Calculated properties

We ran HSE06 on interstitial H at the interfaces of Si3N4 on both polar surfaces of Al0.25Ga0.75N (interface 2: Si3N4 on N-face Al0.25Ga0.75N(000-1), distance into amorphous Si3N4: 0.1 Å, coordination at charge +1: 1 N, at charge -1: 1 Si) (remark: one site in one model; a metastable level; includes a wider rearrangement of the stack; the H stays a proton, with its electrons on the stack's own atoms; its depth differs with its charge; this method missed its lab check; includes rebonding) and found that its Franck–Condon (vertical) charge transition level, 0 → -1, above the Al0.25Ga0.75N valence band edge is 4.46 eV, its lattice relaxation energy following the vertical 0 → -1 transition is 2.60 eV, its Franck–Condon (vertical) charge transition level, -1 → 0, above the Al0.25Ga0.75N valence band edge is 0.95 eV, its lattice relaxation energy following the vertical -1 → 0 transition is 0.92 eV and its offset ΔQ of the potential energy minima in the configuration coordinate diagram, 0/-1 is 5.3 amu^½ Å.
When N_O near the Al2O3/Al0.25Ga0.75N(0001) interface (amorphous Al2O3 on Al0.25Ga0.75N(000-1) (N face), interface no. 2, 4.5 Å from the interface into the Al2O3, site with 3 Al nearest neighbours) is calculated with HSE06 (remark: one site in one model; this method missed its lab check; includes rebonding), the Franck–Condon (vertical) charge transition level, 0 → -1, above the Al0.25Ga0.75N valence band edge is 3.96 eV, the lattice relaxation energy following the vertical 0 → -1 transition is 2.08 eV, the Franck–Condon (vertical) charge transition level, -1 → 0, above the Al0.25Ga0.75N valence band edge is 0.02 eV, the lattice relaxation energy following the vertical -1 → 0 transition is 1.87 eV and the offset ΔQ of the potential energy minima in the configuration coordinate diagram, 0/-1 is 4.0 amu^½ Å.